At the LDA level, Mo$_8$Pd (space group I4/mmm, #139) (remark: doubtful: it includes the strain energy of another functional's geometry) shows a formation energy of 0.12 eV per atom.
According to PET-OMat-S (machine-learned potential), Mg$_3$Zn$_4$Se$_7$ (space group R3, #146) has a formation energy of -0.93 eV per atom.
At the PBEsol level, ordered Na$_{0.5}$K$_{1.5}$S (space group P$\bar{4}$m2, #115) shows a formation energy of -1.05 eV per atom.
According to SevenNet-0 (machine-learned potential), Cu$_2$AgAu (space group P2/m, #10) has a formation energy of 0.05 eV per atom.
At the AM05 level, HgIn$_2$Se$_4$ (space group P$\bar{4}$2m, #111) shows a formation energy of -0.45 eV per atom.
According to r2SCAN, ordered Sc$_{0.5}$Ga$_{0.5}$N (space group P1, #1) has a formation energy of -1.18 eV per atom.
At the r2SCAN+D3(BJ)-ATM level, ZrNb$_3$O$_6$ (space group R$\bar{3}$, #148) (remark: doubtful: it includes the strain energy of another functional's geometry) shows a formation energy of -2.88 eV per atom.
At the r2SCAN level, CsRbTe (space group F$\bar{4}$3m, #216) shows a formation energy of -1.22 eV per atom.
According to HSE06, Cs2HfCl2I4 (space group C2/m) has a formation energy of -1.70 eV per atom.
At the HSE06 level, Ti$_4$Se$_5$ (space group I4/m, #87) shows a formation energy of -1.13 eV per atom.
According to AM05, PbZn$_3$TeSe$_3$ (space group Pm, #6) has a formation energy of -0.46 eV per atom.
At the LDA level, CuInSe2 (space group P-4m2) shows a formation energy of -0.40 eV per atom. Measurements on CuInSe2 (I-42d) find a formation enthalpy of -200 kJ/mol.
At the r2SCAN level, KNa5O2S (space group Cm) shows a formation energy of -1.25 eV per atom.
At the SevenNet-l3i5 (machine-learned potential) level, Ti$_3$Fe$_2$Zn (space group P4/mmm, #123) shows a formation energy of -0.41 eV per atom.
At the rev-vdW-DF2 level, CaTiPt$_2$Sn (space group I$\bar{4}$m2, #119) shows a formation energy of -0.72 eV per atom.
At the PET-OMAD-S (machine-learned potential) level, Cd3S2Te (space group Cmc21) shows a formation energy of -0.53 eV per atom.
At the PBEsol level, Si$_2$CGe (space group R3m, #160) shows a formation energy of 0.30 eV per atom.
According to r2SCAN, ordered SnS$_{0.6}$Se$_{0.4}$ (space group Immm, #71) (remark: doubtful: it includes the strain energy of another functional's geometry) has a formation energy of -0.40 eV per atom.
According to r2SCAN+D3(BJ)-ATM, FrYO$_2$ (space group P6$_3$/mmc, #194) has a formation energy of -2.85 eV per atom.
According to PBEsol, HfZr$_2$VN$_4$ (space group Pmmm, #47) has a formation energy of -1.71 eV per atom.
According to r2SCAN-L, NbZr$_4$Zn$_3$ (space group P4/mmm, #123) has a formation energy of -0.19 eV per atom.
At the HSE06 level, CuInSb (space group Fmmm, #69) (remark: doubtful: it includes the strain energy of another functional's geometry) shows a formation energy of 0.08 eV per atom.
At the HSE06 level, In$_3$Al$_4$P$_4$As$_3$ (space group R3m, #160) shows a formation energy of -0.50 eV per atom.
According to AM05, SrLuPt2Ga2 (space group P-3m1) has a formation energy of -0.92 eV per atom.
According to LDA, CdAsP (space group I2$_1$2$_1$2$_1$, #24) has a formation energy of -0.05 eV per atom.
According to r2SCAN+SOC, Y$_3$AgAl$_3$Ge$_2$ (space group P$\bar{6}$2m, #189) has a formation energy of -0.69 eV per atom.
At the HSE06 level, BaCaCu (space group P4/nmm) shows a formation energy of 0.02 eV per atom.
At the PET-OMat-S (machine-learned potential) level, ordered In$_{0.25}$Ga$_{0.75}$P$_{0.5}$As$_{0.5}$ (space group R3m, #160) shows a formation energy of -0.30 eV per atom.
At the PBEsol level, Ni$_2$CuGa (space group I4/mmm, #139) shows a formation energy of -0.30 eV per atom.
At the LDA level, AgAlSeTe (space group Cc, #9) shows a formation energy of -0.43 eV per atom.
According to PBEsol, NaRhSe2 (space group P-3m1) has a formation energy of -0.71 eV per atom.
According to r2SCAN+SOC, AgAu$_2$Cu$_2$ (space group C2/m, #12) has a formation energy of -0.02 eV per atom.